BaSrZrTiO6 (Pmmm, No. 47) was studied in PBE, where its hole mass (harmonic mean over directions) equals 1.279 m_e.

Within PBEsol, a neutral As vacancy (site 2 of 4) in In3As2Sb (P3m1) (36-atom cell) is found to have a mean outward shift of the defect site's first shell of neighbours of -0.335 Å and a largest shift of a host atom of 0.612 Å.

Within PET-OMat-S (machine-learned potential), the (11-20) surface of ZrSiC2 (P6_3mc, No. 186) (4.9-Å-thick slab) (remark: doubtful: the cells may differ in a second way, such as a distortion that only some of them made, so their differences needn't come from the stated change) is found to have a surface energy of 1.27 J/m².

Within PBEsol+U, rutile VO2 is found to have a density of states within about 0.2 eV of the Fermi level of 0.548 states/eV per atom, a spin polarisation near the Fermi level of 100 % and a largest spin moment on one atom of 1.179 μB.

Within MACE-MPA-0 (machine-learned potential), Hf3GeSi4O16 (P1, No. 1) is found to have an energy of formation of -2.99 eV per atom.

The (0 0 1) surface of β-WB (Cmcm, No. 63) (7.8-Å-thick slab) was studied in PBE, where its work function equals 4.60 eV.

Within MACE-MPA-0 (machine-learned potential), CuInSn2O6 (R3, No. 146) is found to have an elastic constant C44 of 34.40 GPa, a Poisson's ratio (Hill average) of 0.321, a longitudinal speed of sound in a polycrystal of 5.120 km/s, a transverse speed of sound in a polycrystal of 2.627 km/s and an elastic Debye temperature of 374.6 K.

Within PBEsol, the (110) surface of B2 NiMn (Pm-3m) (6.2 Å film) is found to have a theoretical band gap of 0.00 eV. In experiments on bulk NiMn (L1_0, P4/mmm), the band gap is 0 eV (a metal, no gap).

The (1 1 0) surface of CaF2-type CoSi2 (7.5-Å-thick slab) was studied in SevenNet-l3i5 (machine-learned potential), where its surface energy equals 1.60 J/m².

Zr replacing Ti in orthorhombic perovskite BaTiO3 (+0.5% (001) epitaxial strain, dopant fraction 1/6) was studied in PBE (remark: doubtful), where its substitution energy equals -0.86 eV.

Within r2SCAN+rVV10, an isolated sheet of beta-PbO (number of layers: 2) is found to have a cleavage energy of 0.37 J/m².

Ni3Sn2Sb2 (C2/m, No. 12) was studied in PBEsol, where its density of states within about 0.2 eV of the Fermi level equals 0.396 states/eV per atom.

Within PBEsol, Sn replacing Sb in In2PSb (R-3m, No. 166) (14.3% Sn doping) is found to have a lattice constant a of 3.928 Å, a lattice constant c of 21.41 Å, a mean distance from the doped site to its 6 nearest neighbours of 3.077 Å and a change in volume per atom of 0.073 %.

Within PBEsol, a neutral C interstitial in MgAg (R-3m) (32-atom cell) is found to have a largest shift of a host atom of 0.151 Å.

Within PET-MAD-S 1.6+D3(BJ) (machine-learned potential), Cd2HgSeTe2 (Imm2, No. 44) (remark: without LO-TO splitting) is found to have a top optical phonon of 168 cm⁻¹.

Within PBE, the (3 1 1) surface of strontiofluorite (SrF2) (10.4-Å-thick slab) is found to have a theoretical smallest direct gap of 5.384 eV.

Pb2SeS (P4/mmm, No. 123) was studied in PBE, where its volume equals 29.0 Å³ per atom.

Within LDA, the (11-20) surface of Al2NP (R-3m) (4.7 Å film) is found to have a work function of 4.98 eV.

Within r²SCAN, Ta substituting for Ti in CrTiN2 (R-3m) (1 in 7) is found to have a substitution energy of 1.77 eV.

Within PBEsol, the (1 1 0) surface of fcc Al (4.3-Å-thick slab) (remark: doubtful) is found to have a density of states within about 0.2 eV of the Fermi level of 0.469 states/eV per atom.

GaAlP2 (R3m, No. 160) was studied in GFN1-xTB (tight binding), where its volume equals 21.9 Å³ per atom.

Within PET-MAD-S 1.6 (machine-learned potential), TiNbSi4 (Pmma, No. 51) is found to have a bulk modulus of 142 GPa.

Within PBE, the (10-10) surface of NiAs-type SnCu (P63/mmc) (14.6 Å film) is found to have a work function of 4.25 eV.

Within r2SCAN+rVV10, an isolated sheet of H4FeMnO4 (P2/m, No. 10) (number of layers: 2) (remark: not the ground state) is found to have an ionization potential of 1.46 eV.